Calculated properties

## BeMg3SeTeS2 (Cm), +1.6% uniaxial strain along [010]
DFT (PBEsol) results
energy relative to the unstrained cell: 0.974 meV/atom
uniaxial stress, positive in tension: 0.828 GPa

## Ag3PS4 (Pmn2_1), -1% biaxial strain in the (100) plane
PET-MAD-S 1.6 (machine-learned potential) results
energy relative to the unstrained cell: 1.017 meV/atom
mean in-plane stress, positive in tension: -0.774 GPa